DFT results

Formula & Symmetry & Theory & Result \\
\hline
orthorhombic TiBi$_{2}$O$_{5}$ & Cmc2$_{1}$ & r2SCAN + spin-orbit coupling & valence-band spin splitting 1 meV; conduction band spin-splitting energy 70 meV; CB spin-splitting coefficient α 0.53 eV Å \\
orthorhombic CsGeB$_{3}$O$_{7}$ & Pna2$_{1}$ & r2SCAN + spin-orbit coupling & valence-band spin splitting 0.00 meV; conduction band spin-splitting energy 0.00 meV \\
orthorhombic CsGeON & Pca2$_{1}$ & r2SCAN + spin-orbit coupling & valence-band spin splitting 2 meV; conduction band spin-splitting energy 0.00 meV \\
CdGa4Sb4S & R3m & r2SCAN + spin-orbit coupling & valence-band spin splitting 0.00 meV; conduction band spin-splitting energy 1 meV; CB spin-splitting coefficient α 0.29 eV Å \\
triclinic C$_{13}$H$_{10}$N$_{4}$O & P-1 & r2SCAN + spin-orbit coupling & valence-band spin splitting 0.00 meV; valence-band spin-splitting coefficient α 0.00 eV Å; conduction band spin-splitting energy 0.00 meV; CB spin-splitting coefficient α 0.00 eV Å \\
C8H30N4O24Sc2 & P-1 & r2SCAN + spin-orbit coupling & valence-band spin splitting 0.00 meV; valence-band spin-splitting coefficient α 0.00 eV Å; conduction band spin-splitting energy 0.00 meV; CB spin-splitting coefficient α 0.00 eV Å \\
rhombohedral AlLi$_{2}$NaH$_{6}$ & R3 & r2SCAN + spin-orbit coupling & valence-band spin splitting 0.00 meV; conduction band spin-splitting energy 0.00 meV \\
trigonal Rb$_{2}$ZrP$_{2}$O$_{8}$ & P-3 & r2SCAN + spin-orbit coupling & valence-band spin splitting 0.00 meV; valence-band spin-splitting coefficient α 0.00 eV Å; conduction band spin-splitting energy 0.00 meV; CB spin-splitting coefficient α 0.00 eV Å \\
orthorhombic MgK$_{2}$RbCl$_{5}$ & Immm & r2SCAN + spin-orbit coupling & valence-band spin splitting 0.00 meV; valence-band spin-splitting coefficient α 0.00 eV Å; conduction band spin-splitting energy 0.00 meV; CB spin-splitting coefficient α 0.00 eV Å \\
orthorhombic TiLa$_{2}$N$_{3}$H & Immm & r2SCAN + spin-orbit coupling & valence-band spin splitting 0.00 meV; valence-band spin-splitting coefficient α 0.00 eV Å; conduction band spin-splitting energy 0.00 meV; CB spin-splitting coefficient α 0.00 eV Å \\
tetragonal K$_{2}$SeBr$_{2}$Cl$_{4}$ & I4/mmm & r2SCAN + spin-orbit coupling & valence-band spin splitting 0.00 meV; valence-band spin-splitting coefficient α 0.00 eV Å; conduction band spin-splitting energy 0.00 meV; CB spin-splitting coefficient α 0.00 eV Å \\
tetragonal MgK$_{4}$H$_{6}$ & P4/mnc & r2SCAN + spin-orbit coupling & valence-band spin splitting 0.00 meV; valence-band spin-splitting coefficient α 0.00 eV Å; conduction band spin-splitting energy 0.00 meV; CB spin-splitting coefficient α 0.00 eV Å \\
rhombohedral Zn$_{2}$GeO$_{4}$ & R-3 & r2SCAN + spin-orbit coupling & valence-band spin splitting 0.00 meV; valence-band spin-splitting coefficient α 0.00 eV Å; conduction band spin-splitting energy 0.00 meV; CB spin-splitting coefficient α 0.00 eV Å \\
tetragonal CdTe & P4$_{2}$/mnm & r2SCAN + spin-orbit coupling & valence-band spin splitting 0.00 meV; valence-band spin-splitting coefficient α 0.00 eV Å; conduction band spin-splitting energy 0.00 meV; CB spin-splitting coefficient α 0.00 eV Å \\
rhombohedral Be$_{2}$CsSbCl$_{8}$ & R-3 & r2SCAN + spin-orbit coupling & valence-band spin splitting 0.00 meV; valence-band spin-splitting coefficient α 0.00 eV Å; conduction band spin-splitting energy 0.00 meV; CB spin-splitting coefficient α 0.00 eV Å \\
monoclinic HfTlSe$_{2}$F & P2$_{1}$/m & r2SCAN + spin-orbit coupling & valence-band spin splitting 0.00 meV; valence-band spin-splitting coefficient α 0.00 eV Å; conduction band spin-splitting energy 0.00 meV; CB spin-splitting coefficient α 0.00 eV Å \\